Computed values

When the hcp Ag (101̄0) surface in P6₃/mmc (thickness t = 7.4 Å) is calculated with SCC-DFTB (tight binding), the surface energy is 1.11 J/m2. As measured, Ag (Fm-3m) has a mean surface energy of 1.14 J/m² (crystal-vapor).